Simulation summary

optB88-vdW run on WTiO4 (P-421m), neutral missing tungsten atom (VW), simulation box of 24 atoms finished: density of states within about 0.4 eV of the Fermi level = 0.223 states/eV per atom
LDA run on GeBi2Te4 (R3m) finished: formation energy = -0.2 eV per atom; vs measured: GeBi2Te4 (R-3m): formation enthalpy -114 kJ/mol
MEAM (force field) run on Mn2FeCo (Immm), (010) surface, 3.9 Å film finished: surface energy = 1.8 J/m²
PBE+D3(BJ) run on VSe2 (vanadium(IV) selenide) (P-3m1), 2D form, 1 layer thick (remark: not the ground state) finished: cleavage energy = 0.6 J/m²
LDA run on 1T-vanadium(IV) sulfide (P-3m1), 2D form, layer count 2 finished: density of states within about 0.2 eV of the Fermi level = 0.647 states/eV per atom
PBEsol run on LiNb2O5 (Pmmn), (010) surface plane, 6.1 Å thick film (remark: doubtful) finished: density of states within about 0.2 eV of the Fermi level = 0.258 states/eV per atom
LDA run on Mo2S3Se (Cm), sheet, 1 layer finished: calculated smallest direct gap = 1.715 eV
PBEsol run on Sc4InGa2AlN8 (Cm) (remark: doubtful) finished: hole mass (harmonic mean over directions) = 0.632 m_e
PET-OMAD-S (machine-learned potential) run on Ga3Al3As2N4 (Cm) finished: shear modulus (Hill average) = 77.40 GPa, Young's modulus (Hill average) = 194.7 GPa, highest zone-centre vibration of the computed cell = 637.2 cm⁻¹, energy of mixing from GaAlN2 and GaAlAs2 in the P3m1 structure = 160.6 meV/atom, Poisson's ratio (Hill average) = 0.258, longitudinal speed of sound in a polycrystal = 6.931 km/s
PBE run on η-Hf3N2 (R-3m), (11-20) surface, 9.7 Å film finished: surface energy = 2.4 J/m²
PBE run on alpha-cristobalite silicon(IV) oxide, (001) surface plane, 5.3 Å thick film (remark: doubtful: it includes the strain energy of another functional's geometry) finished: surface energy = 1.9 J/m²; vs measured: SiO2 (amorphous): mean surface energy 0.26 J/m² (296 K, total surface energy, anhydrous, heat of solution)
LDA run on MnP-type platinum monosilicide, neutral missing silicon atom (VSi), simulation box of 32 atoms finished: density of states within about 0.4 eV of the Fermi level = 0.233 states/eV per atom
PBEsol run on Mg3Zn2O5 (I4/mmm), (110) surface plane, 8.5 Å thick film finished: surface energy = 0.9 J/m²
PBE run on Sc3YAl2N6 (Cm), C substituting for N (site 6 of 6), 16.7% C finished: net spin moment of the cell = 1 μB, largest spin moment on one atom = 0.399 μB
SCAN run on K2TeO3 (potassium tellurate(IV)) (P-3) finished: formation energy = -1.7 eV per atom
MACE-MPA-0+D3(BJ) (machine-learned potential) run on BaSrZrTiO6 (F-43m) finished: bulk modulus = 164 GPa